Calculated properties

Calculations on Sm2CoZn4Sn (Cmcm) with DFT (PBE) yield a mean atomic volume of 20 Å^3/atom.

Calculations on GePb4C5 (R3m) with rev-vdW-DF2 yield a mean density of states in a window of roughly ±0.2 eV centred on E_F of 0.447 states/eV per atom.

With PET-MAD-S 1.6 (machine-learned potential), we obtain for tetragonal SrCdPF (P4/nmm, #129) a ΔH_f of -2.0 eV/atom.

Calculations on trigonal GeSe2 (P-3m1, #164) with rev-vdW-DF2 yield a mean density of states in a window of roughly ±0.2 eV centred on E_F of 0.316 states/eV per atom and an average Fermi velocity of 3.309 10⁵ m/s.